Computed values

MgMn2Zn4O7 [R3m, no. 160] by PBEsol (remark: not the ground state) -> formation energy -1.54 eV/atom